PBE gives Sc₂AlBi₃ in P6̄m2, no. 187 an energy of formation of -0.30 eV per atom. PBE gives SrSnTi₂O₆ in Amm2, no. 38 an energy of formation of -2.72 eV per atom. PBEsol gives WAs in P6₃mc, no. 186 an energy of formation of 0.43 eV per atom. PET-OMat-S (machine-learned potential) gives TaNb₂P₃ in P6̄m2, no. 187 an energy of formation of -0.97 eV per atom. r2SCAN+D3(BJ) predicts that SeS (selenium monosulfide) in C2, no. 5 (C2 order with 100% unlike pairs) (remark: doubtful: it includes the strain energy of another functional's geometry) has an energy of formation of 0.01 eV per atom. PBEsol gives ordered In₀.₅Al₀.₅P₀.₅Sb₀.₅ in P3m1, no. 156 an energy of formation of -0.12 eV per atom. MS2 predicts that ordered Hf₀.₅Ti₀.₅Se₂ in Cmmm, no. 65 (remark: doubtful: it includes the strain energy of another functional's geometry) has an energy of formation of -1.11 eV per atom. SevenNet-0 (machine-learned potential) predicts that Y₂Pb₂O₇ in Fd3̄m, no. 227 has an energy of formation of -1.88 eV per atom. PET-MAD-S 1.6 (machine-learned potential) gives Y2NF2Br in P-6m2 an energy of formation of -3.05 eV per atom. revPBE+D3(BJ) predicts that ordered Ga₀.₂Al₀.₈As₀.₈P₀.₂ in R3m, no. 160 (remark: doubtful: it includes the strain energy of another functional's geometry) has an energy of formation of -0.37 eV per atom. PBE gives CdGe2Te3 in P-3m1 an energy of formation of -0.14 eV per atom. PBEsol predicts that ordered WSi₀.₅Ge₀.₅ in C2/m, no. 12 (remark: doubtful: it relaxed to a cell whose proportions differ from the given one's by over 8%) has an energy of formation of 0.27 eV per atom.